r2SCAN meta-GGA gives Pt at the coincidence-site interface formed by Ru(0001) and low (α) quartz SiO₂(0001) with O termination (lowest-energy site, one solute atom per 0.82 nm², 13:4 surface unit cell match, twist angle 13.9°, SiO₂ strain -0.9% and -0.9%) (remark: an idealized interface, with no sites tried inside the SiO2) a shortest Pt-Ru distance from the solute of 2.60 Å, a shortest Pt-O distance from the solute of 2.85 Å, a Bader charge of the Pt solute of -0.36 e and a Voronoi volume of the Pt solute of 15.7 Å³.